DFT results

Q: What does r2SCAN+SOC give for SrZnBiSb(100) (I4/mmm) (4.5 Å film) (remark: doubtful: it includes the strain energy of another functional's geometry)?
A: The surface energy γ is 0.5 J m-2.

Q: What does DFT (LDA) give for tetragonal ZrAl₃?
A: The DOS within ~0.2 eV of E_F is 0.265 states/eV per atom.

Q: What does MACE-MPA-0+D3(BJ) (machine-learned potential) give for TiVO₄(010) (P2₁/m) (7.3 Å film)?
A: The surface energy γ is 0.6 J m-2.

Q: What does SevenNet-l3i5 (machine-learned potential) give for a neutral oxygen vacancy (VO) (site 6 of 7) in H₂Ti₆O₁₃ (C2/m) (42-atom cell, from the pure elements)?
A: The formation energy E_f is 5.5 eV.

Task: estimate the rSCAN result for the (001) surface of Ag2TlAsS4 (I222) (12.1 Å film) (remark: doubtful: it includes the strain energy of another functional's geometry).
Answer: surface energy γ 0.2 J m-2

Task: estimate the PET-MAD-S 1.6 (machine-learned potential) result for Mg6Pd2AlGa (Pmm2).
Answer: Voigt–Reuss–Hill shear modulus 28.85 GPa, Hill-averaged Young's modulus 75.16 GPa, maximum phonon frequency at Γ (simulation cell) 351.9 cm^-1, Poisson's ratio (Hill) 0.303, aggregate compressional wave velocity V_P 5.056 km/s and transverse acoustic velocity v_T in polycrystalline form 2.689 km/s

Q: What does HSE03 give for LaScP₂ (R-3m)?
A: The calculated VBM–CBM gap is 0.0 eV.

Q: What does PET-OMat-S (machine-learned potential) give for the (001) surface of ZrTiSb2 (P21) (11.0 Å film)?
A: The surface energy γ is 1.3 J m-2.

Q: What does r2SCAN+rVV10 give for a manganese dopant on a lithium site (MnLi) in layered LiNbO₂ (25% Mn)?
A: The net spin magnetic moment per cell is 4 Bohr magnetons and the maximum local spin moment is 3.559 Bohr magnetons.

Q: What does TM give for a tellurium dopant on a chlorine site (TeCl) (18-fold site) in Ba₇F₁₂Cl₂ (P-6) (1 in 4)?
A: The net spin magnetic moment per cell is 1 Bohr magnetons and the maximum local spin moment is 0.443 Bohr magnetons.

Q: What does DFT-HSE06 give for Pd₄AuIn(010) (C2/m) (7.8 Å film) (remark: doubtful)?
A: The DOS within ~0.2 eV of E_F is 0.338 states/eV per atom.

Q: What does DFT-HSE06 give for a sodium dopant on a hafnium site (NaHf) (site 3 of 3) in Hf₅Ti₂C₇ (P-1) (1 in 10)?
A: The substitution energy is 8.0 eV.

Q: What does DFT-PBEsol give for Sr₂Au₄ZnAl₃ (C222)?
A: The DOS within ~0.4 eV of E_F is 0.500 states/eV per atom.

Q: What does DFT (LDA) give for a neutral iridium vacancy (VIr) in IrRh (Pmmn) (32-atom cell, Ir-rich) (remark: doubtful: it includes the strain energy of another functional's geometry)?
A: The formation energy E_f is 2.8 eV.

Task: estimate the MS-PBEl result for Pt₂PdGe₄(11-20) (R-3m) (4.0 Å film) (remark: doubtful: it includes the strain energy of another functional's geometry).
Answer: surface energy γ 0.9 J m-2

Task: estimate the rev-vdW-DF2 result for the (100) surface of VWRu (P4/nmm) (7.6 Å film).
Answer: DOS within ~0.2 eV of E_F 1.006 states/eV per atom

Q: What does rev-vdW-DF2 give for Cr₈Ru (I4/mmm)?
A: The DOS within ~0.4 eV of E_F is 1.017 states/eV per atom.

Task: estimate the DD-r2SCANH result for a rhenium dopant on a scandium site (ReSc) in wolframite-type ScTaO₄ (1 in 4).
Answer: calculated largest gap near E_F 2.054 eV, calculated E_LUMO − E_HOMO 1.836 eV, net spin magnetic moment per cell 2 Bohr magnetons and maximum local spin moment 1.816 Bohr magnetons

Task: estimate the r2SCAN+rVV10 result for CoAu₂Zn₅(100) (I4/mmm) (7.9 Å film) (remark: doubtful: it includes the strain energy of another functional's geometry).
Answer: surface energy γ 1.5 J m-2

Q: What does AM05 give for a cadmium dopant on a silver site (CdAg) (next to 4 Ag and 8 Al) in Ag₃Al₅ (P-4m2) (1 in 12) (remark: doubtful: it includes the strain energy of another functional's geometry)?
A: The substitution energy is 0.5 eV.

Q: What does DFT-PBEsol give for an iridium dopant on a titanium site (IrTi) in TiO₂-II (1 in 8)?
A: The substitution energy is 7.7 eV.

Task: estimate the DD-r2SCANH result for a selenium dopant on a bromine site (SeBr) in hexagonal LaBr₃ (1 in 18).
Answer: calculated E_LUMO − E_HOMO 2.698 eV, net spin magnetic moment per cell 1 Bohr magnetons and maximum local spin moment 0.519 Bohr magnetons

Task: estimate the DFT-PBEsol result for a sheet of Bi2Sb2Te3Se3.
Answer: ionization potential (IP) 5.2 eV

Q: What does MACE-MPA-0 (machine-learned potential) give for Cd substituting for Bi in Gd6FeBi2 (P-62m) (1 in 6)?
A: The substitution energy is 1.6 eV.

Q: What does DFT-r2SCAN give for Sb2SnTe4Se (P1) (remark: doubtful: it includes the strain energy of another functional's geometry)?
A: The excess enthalpy over a mechanical mixture of P1 Sb₂SnSe₅ and P1 Sb₂SnTe₅ is -4.927 meV/atom.

Q: What does r2SCAN+rVV10 give for Co₂AgAl(11-20) (P3m1) (4.0 Å film)?
A: The total magnetic moment per atom is 1.0 μB/atom.

Task: estimate the SevenNet-0 (machine-learned potential) result for Sc6IrRh3Cu2 (Cm).
Answer: atomic volume 17 Å³/atom

Task: estimate the DFT-HSE06 result for EuZn₂SiGe (Cmcm) (remark: doubtful: it includes the strain energy of another functional's geometry).
Answer: excess enthalpy over a mechanical mixture of I4/mmm EuZn₂Si₂ and I4/mmm EuZn₂Ge₂ 0.464 meV/atom

Q: What does EV93 give for La₂Ni₂Ga(010) (C2/c) (5.5 Å film)?
A: The DOS within ~0.2 eV of E_F is 0.809 states/eV per atom.

Q: What does PBEsol+SOC give for a palladium dopant on a tantalum site (PdTa) in Ba₂LaTaO₆ (R-3) (1 in 4) (remark: doubtful: the moment doesn't fit the electron count, so bands are partly filled on this k-mesh)?
A: The net spin magnetic moment per cell is 0.807 Bohr magnetons, the maximum local spin moment is 0.239 Bohr magnetons and the maximum on-site orbital magnetic moment (absolute value) is 0.183 Bohr magnetons.

Task: estimate the DFT-r2SCAN result for an iron dopant on a nickel site (FeNi) in Ru₃IrNiAl₅ (P4mm) (1 in 4) (remark: doubtful).
Answer: net spin magnetic moment per cell 2.93 Bohr magnetons and maximum local spin moment 2.656 Bohr magnetons

Q: What does DFT-HSE06 give for a neutral fluorine vacancy (VF) (2-fold site) in FeBi₂F₈ (C2/m) (33-atom cell)?
A: The calculated E_LUMO − E_HOMO is 1.295 eV, the net spin magnetic moment per cell is 11 Bohr magnetons and the maximum local spin moment is 3.561 Bohr magnetons.